DFT results

According to HSE06, K16ZrSi7Se8S16 in Cm, no. 8 has a computed band gap of 3.28 eV. At the r²SCAN level, the (321) surface of Mg4Cd11ZnTe16 in I-42m, no. 121 shows a surface energy of 0.44 J/m². At the r²SCAN level, CaCuSF in P4/nmm, no. 129 shows a formation energy of -2.29 eV per atom. According to r2SCAN+rVV10, the (101) surface of K2GeSe3 in P-1 has a semilocal electron affinity of 2.86 eV and a semilocal ionisation energy of 4.95 eV.